Computed values

At the ωB97M-V//ωB97X-D3(BJ) level, the gas-phase dissociation c-C3F6⁻ → C3F5 (SMILES F[C]1C(F)(F)C1(F)F) + F⁻ (parent molecule: hexafluorocyclopropane) (remark: not checked against measurements) shows an energy of dissociation at 0 K of 1.91 eV.

According to ωB97M-V//ωB97X-D3(BJ), the gas-phase dissociation YCl3(AsH3)⁻ → YCl2(AsH3)⁻ + Cl (remark: not checked against measurements; a ground state's spin is unsure) has an energy of dissociation at 0 K of 5.36 eV.

At the ωB97M-V//ωB97X-D3(BJ) level, the gas-phase dissociation SiCl2(OiPr)⁺ → SiCl2 + OiPr⁺ (rearranged) (remark: not checked against measurements) shows an energy of dissociation at 0 K of 1.57 eV.

According to ωB97M-V//ωB97X-D3(BJ), gas-phase fragmentation of the MoO2Cl(OH)⁻ anion to MoO2(OH)⁻ and atomic chlorine (remark: not checked against measurements) has an energy of dissociation at 0 K of 4.43 eV.